Computed values

We ran r²SCAN on Nb4Co5NiAl2 [Amm2] (remark: doubtful: the cell and its end members may not have kept one structure) and found that its energy of mixing from Nb2Co3Al and Nb2Ni3Al in the P63/mmc structure is -3.722 meV/atom.
We ran HSE on a Ca-for-La substitution in LaCuO3 [Ama2] (1 out of 8) and found that its substitution energy is 4.2 eV.
When the (10-10) surface of AuRhO2 [P63/mmc] (10.6 Å film) is calculated with HSE, the surface energy is 1.1 J/m².
We ran r²SCAN on a N-for-O substitution in cubic antiperovskite Ba3SnO (1 out of 8) and found that its lattice constant a is 5.479 Å, its mean distance from the doped site to its 6 nearest neighbours is 2.696 Å and its change in volume per atom is 0.683 %.
When a Zr-for-Hf substitution in HfNiAuAl [P-3m1] (1 out of 8) is calculated with GGA-PBEsol, the substitution energy is -0.1 eV.
When the (010) surface of KAuCdS2 [P2/c] (5.3 Å thick layer) is calculated with GGA-PBEsol, the surface energy is 0.5 J/m².
We ran PET-MAD-S 1.6 (machine-learned potential) on the (100) surface of ZrRhCuSi2 [I-4m2] (3.7 Å thick layer) and found that its surface energy is 2.1 J/m².
When a neutral Ar interstitial in Sr3Ag8Sn [Cm] (36-atom cell) is calculated with r²SCAN, the largest shift of a host atom is 1.537 Å.
When Tc2P3 [C2/m] is calculated with HSE (remark: doubtful: it includes the strain energy of another functional's geometry), the formation energy is -0.7 eV per atom.
When La4N2O3 [C2/m] is calculated with r2SCAN+rVV10, the formation energy is -2.7 eV per atom.
When a neutral Nb vacancy in NbWTe4 [P-3m1] (48-atom cell) is calculated with r2SCAN+SOC (remark: doubtful: the cells may differ in a second way, such as a distortion that only some of them made, so their differences needn't come from the stated change), the density of states within about 0.4 eV of the Fermi level is 0.387 states/eV per atom.
We ran DFT-LDA on As4Se3SBr4 [Cm] and found that its volume is 25 Å³ per atom.